Calculated properties

Calculations on tris(acetylacetonato)ruthenium adsorbed on a full inhibitor layer of bis(dimethylamino)dimethylsilane (bound by SiMe2(NMe2)2 + H* → SiC4H12N* + C2H7N; 2.1 per nm²) on amorphous SiO<sub>2</sub> with 4.1×10¹⁴ OH/cm² (1.45 nm² supercell, gas pressure 10 Pa) with transition-state theory on HSE06-D3(BJ)//r2SCAN+rVV10 (remark: not checked against measurements; crowded by its periodic images; one patch of a glass that a learned potential made; the slab has a lower form; with estimated vibrations) yield a log₁₀ of the equilibrium fractional surface coverage of the undissociated molecule at 250 °C, reactions excluded of -7.3.